Q: What does B3PW91 give for Li₃As (lithium arsenide) (space group P6₃/mmc, #194)?
A: The computed Eg (direct) is 3.247 eV.

Q: What does PET-OMat-S (machine-learned potential) give for ordered Mg₀.₅Zn₀.₅Se (space group R3̄m, #166) (-1% uniaxial strain along [0001]) (remark: without LO-TO splitting)?
A: The highest optical phonon frequency at Γ is 255 cm⁻¹.

Q: What does r2SCAN+D3(BJ) give for wurtzite copper(I) chloride (-1.6% uniaxial strain along [1-100])?
A: The computed Eg (direct) is 1.067 eV.
In experiments on unstrained CuCl (zincblende, F-43m), the band gap is 3.4 eV.

Q: What does r2SCAN+D4 give for ordered InSe₀.₇₅S₀.₂₅ (space group P3m1, #156)?
A: The mh* (harmonic average over directions) is 0.209 mₑ.